Computed values

According to HSEsol, TiAl₃₁Bi₁₆Sb₁₆ (#5) has a density of 5.34 g/cm³ and an energy above competing phases of 45 meV/atom.
At the DFT (r2SCAN) level, antiperovskite Sr₃GeO (#62) (remark: without LO-TO splitting) shows a top optical phonon of 363 cm-1.
According to r2SCAN+rVV10, interstitial H in In3GaBi4 (P-43m) has a binding energy of one added H atom of -0.59 eV, a volume that one added H atom takes up of 7.1 Å³ and a change of the cell's net moment with one H atom added of 0.00 μB.
According to DFT (r2SCAN), BaLu₂ZnO₅ (#62) has a net moment of 0.00 μB/atom.
At the DFT (r2SCAN) level, Mg₁₇Al₁₁Pb (#8) shows an energy of formation of 0.00 eV/atom.
At the r2SCAN+rVV10 level, BaZnBi2 (I4/mmm) shows a bulk modulus of 39 GPa.
At the DFT (r2SCAN) level, FeCu₂Al₄ (#139) shows a net moment of 0.00 μB/atom.
According to the study of a defect (r2SCAN+rVV10, against HSE06's band edges), P in an interstitial position in Bi₃AsTe₆ (#160) has a defect's formation energy in mid-gap, under the growth that favours it of 1.22 eV and an interstitial's formation energy in mid-gap, from its element of 1.22 eV.